Calculated properties

formula	space group	case	theory	remark	result
Hf3SiO8	Immm	-	r2SCAN	doubtful	cell volume per atom 11.2 Å³/atom
Al4PAs2Sb	I-42m	-	r2SCAN	without LO-TO splitting	highest-frequency Γ mode without LO–TO splitting 409 1/cm
Pb<sub>2</sub>CGe	R3m	-	PBE	-	DOS within ~0.2 eV of E<sub>F</sub> 0.221 states/eV per atom
Ru<sub>2</sub>LaGe<sub>2</sub>	I4/mmm	-2% biaxial strain in the (110) plane	PBEsol	-	out-of-plane strain normal to (110) 1.326 %
SnSi<sub>3</sub>CGe<sub>3</sub>	Cm	-	GFN1-xTB (tight binding)	-	Debye characteristic temperature from elastic data 369.6 K
V<sub>2</sub>HfWO<sub>8</sub>	Cmmm	no spin	vdW-DF	-	DOS within ~0.4 eV of E<sub>F</sub> 0.720 states/eV per atom
VMo<sub>2</sub>WS<sub>8</sub>	Pmm2	-	GFN1-xTB (tight binding)	-	cell volume per atom 16.8 Å³/atom
TaAlK<sub>4</sub>Cl<sub>12</sub>	R-3m	-	AM05	-	harmonic average of the effective mass of holes over crystal directions 2.105 mₑ
delafossite LuAgO2	R-3m	+1% uniaxial strain along [11-20]	PET-OMat-S (machine-learned potential)	-	lowest zone-center optical phonon frequency (negative if imaginary) 74.43 1/cm
WCoP	Pnma	-0.5% uniaxial strain along [010]	PBEsol	-	cell volume per atom 11.8 Å³/atom
InPd<sub>2</sub>Sb	P2<sub>1</sub>	at 4 GPa	PBE	doubtful	DOS within ~0.2 eV of E<sub>F</sub> 0.283 states/eV per atom
NbSiC<sub>2</sub>	R3m	-	PET-OMat-S (machine-learned potential)	-	elastic stiffness c44 47.44 GPa; ν<sub>H</sub> 0.315; longitudinal sound speed in the polycrystalline material 7.738 km s⁻¹; transverse wave speed c<sub>T</sub> in a polycrystalline solid 4.022 km s⁻¹; Debye characteristic temperature from elastic data 577.9 K
ZrTe<sub>2</sub>	P-3m1	+0.75% biaxial strain in the (0001) plane	optB88-vdW	-	cell volume per atom 32.0 Å³/atom
Co<sub>2</sub>Na<sub>3</sub>O<sub>4</sub>	Cmcm	-	PBE+U	-	formation energy -1.50 eV per atom
ordered MoS<sub>0.5</sub>SeTe<sub>0.5</sub>	Cm	-1.2% uniaxial strain along [001]	r2SCAN+D3(BJ)	-	largest Te–ligand distance in the first coordination shell 2.698 Å; ⟨ε<sub>⊥</sub>⟩ 0.240 %
ordered Mg<sub>0.5</sub>Zn<sub>0.5</sub>Se	P3m1	-	PBEsol	-	harmonic average of the effective mass of holes over crystal directions 0.333 mₑ; G<sub>H</sub> 19.18 GPa; E<sub>Hill</sub> 51.54 GPa; elastic stiffness c11 82.35 GPa; elastic stiffness c12 43.22 GPa